Ir2B in P42/mnm by HSE => average volume per atom 12 Å^3/atom
Sn2Co3Ti2 in R3m by r²SCAN => formation energy -0.3 eV atom⁻¹
Li5CuBi2 in P-4m2 by r²SCAN => density ρ 5.97 g/cm^3, energy above the lowest-energy combination of other phases 61 meV atom⁻¹, energy of cohesion 2.51 eV atom⁻¹
CdSc2O4 in Fd-3m by r²SCANh => formation energy -3.1 eV atom⁻¹
K3TeSe2Cl in Amm2 by r²SCAN+rVV10 => dn_avg/dP 48.29 10⁻³ per GPa, maximum stress-optic constant C 74.2 per TPa, max. AOFM for longitudinal acoustic waves 116.33 10⁻¹⁵ s³/kg, highest value of the Brillouin figure n⁷p²/(ρv) 2243.4 10⁻⁹ m² s/kg
Sc2TaB6 in P6/mmm, spin-orbit: if heavy by the bands' velocities (r²SCAN, with PBEsol's spin-orbit correction) => Drude plasma energy at the r2SCAN level, with any correction for the spin-orbit interaction 5.04 eV
Cs4TeCl2 in Cmmm by r²SCAN+rVV10 => formation energy -1.7 eV atom⁻¹
ReTa5Cs6OCl4F30 in P1 by r²SCAN+rVV10 => bulk modulus K 16 GPa
Mg3ZrNi8Ga3Ge in Pm-3m by a learned potential, quasi-harmonic to first order, on a structure that the potential relaxed and DFT didn't => α_c (300 K, MLIP) 15.7 ppm/°C
Fe5O6 in P21/c by r²SCAN+U with independent particles and r²SCAN+U's gap => polarization-dependent absorption edge shift 0.10 eV, high-frequency dielectric constant ε_∞ in the independent-particle approximation 6.36, α at λ = 589 nm 0.86 per μm, maximum theoretical power conversion efficiency (PCE) of a solar absorber layer 30 nm thick 13.4 %
Mo2Al2BiSmO12 in Pc by r²SCAN+U => bulk modulus K 145 GPa
GdAlNb2O6 in Ima2 by HSE06, on the structure from r²SCAN, of the electrons alone, at long wavelengths => birefringence Δn calculated with HSE06 0.953, n (HSE06) 2.637
hexagonal CdS by Boltzmann equation in r²SCAN+rVV10 => relative coherence contribution to the lattice thermal conductivity at 300 K (dispersion-corrected r2SCAN) 0.00 %, r2SCAN Boltzmann-transport lattice thermal conductivity anisotropy (highest/lowest direction) at 300 K 1.08, κ_lat along the lowest-conductivity axis (T = 300 K, BTE, r²SCAN) 10.42 W/(m K), mean phonon Γ/ω (r2SCAN+vdW, 300 K) 0.9 %, average κ_L at 300 K (BTE, r2SCAN) 10.70 W/(m K) [experiment: thermal conductivity 20 W/(m K) (300 K, approximate)]
NbMo2Al in Cmmm by r²SCAN => intermediate-to-maximum principal plasma frequency ratio 0.87, flat-surface absorptance averaged over the solar spectrum 35 %, visible light transmittance of a film 10 nm thick 14 %, negative of the ratio of the real to the imaginary part of the permittivity at 633 nm 0.10, spectral reflectance at 633 nm 63 %, polarization contrast in reflectance at 633 nm 5 points
BiCuS2 in Pnma, temperature: 600, bands: hse06, carriers: electrons, doping: 19 by perturbation theory (r²SCAN) => ε_inf specified in the AMSET settings 12.9
Cu4LiB10C10N10I5 in P1, gap: HSE06, wavelength: 589, thickness: 500 by r²SCAN+rVV10 with independent particles and HSE06's gap => polarization-dependent absorption edge shift 2.35 eV, α at λ = 589 nm 4.89 per μm, maximum theoretical power conversion efficiency (PCE) of a solar absorber layer 500 nm thick 25.7 %, high-frequency dielectric constant ε_∞ in the independent-particle approximation 6.28
Mo2WSb4AsTe2 in I4/mmm by r²SCAN+rVV10 => density ρ 9.23 g/cm^3, energy above the lowest-energy combination of other phases 67 meV atom⁻¹, energy of cohesion 4.05 eV atom⁻¹
RuBO3 in R-3c, temperature: 300 by HSE (remark: without scattering by spins) => κ_L along the highest-κ_L direction (BTE, HSE06, 300 K) 56.37 W/(m K), average isotopically pure lattice thermal conductivity at 300 K (BTE, HSE06) 57.82 W/(m K), a-axis lattice thermal conductivity at 300 K (BTE, HSE06) 56.37 W/(m K), bb component of the lattice thermal conductivity tensor at 300 K (BTE with HSE06 force constants) 56.37 W/(m K), c-axis lattice thermal conductivity at 300 K from the Boltzmann transport equation with HSE06 50.56 W/(m K)
K2CuVSe2S2 in Fdd2 by HSE => calculated minimum vertical gap between the valence and conduction bands 2.27 eV
CuWMoO7 in P-1 by r²SCAN => elastic shear modulus 44 GPa, elastic modulus 106 GPa
PbV2O6 in C2/m by r²SCANh => magnetization M 0.0 μB/atom
Cd3PbNa2O6 in P3112, (11-24) facet by r²SCAN => surface energy 0.7 J m-2
ReTiO4 in P2/c, (11-1) facet by r²SCAN+rVV10 => surface energy 1.5 J m-2
Ni2B in I4/mcm, (111) facet, no spin by r²SCAN => electron work function 5.0 eV
PbSc2S4 in Pnma, wavelength: 193 by HSE => HSE06 refractive index at 193 nm 1.82, HSE06 birefringence at 193 nm 0.084
V3TaB6 in Amm2, (110) facet by r²SCAN => electron work function 4.6 eV
ZnAs2Cl2 in R-3m by rev-vdW-DF2 => average volume per atom 24 Å^3/atom
SbAs3O6 in P213, temperature: 300 by r²SCAN => r2SCAN BTE lattice thermal conductivity along c at 300 K 0.38 W/(m K)
thortveitite-type Sc2Ge2O7 in C2/m by r²SCAN => calculated band gap E_g 5.1 eV
SnGa4S4 in Pa-3 by HSEsol => low-frequency dielectric constant 11
AuMg2 in P6222 by r²SCAN, for the best-conducting or the mean polarisation => energy of the first plasmon for the polarisation of highest conductivity or averaged over polarisations 9.92 eV
ZnMn4N5 in I4/m, compare: mixture by PBEsol against the same mixture relaxed again => PBEsol energy relative to the mixture of competing phases 59 meV atom⁻¹